We ran HISS on an In vacancy near the interface of Al2O3 on cation-terminated In0.5Ga0.5As(001) (6.4 Å into the In0.5Ga0.5As from interface 2, the lower cation-terminated (001) face of In0.5Ga0.5As against Al2O3, at a site bonded to 4 As) (remark: one site in one model; a metastable level in HSE06; the same calculation in HSE06 missed its lab check) and found that its transition level above valence band of In0.5Ga0.5As (-1/-2) is 0.41 eV.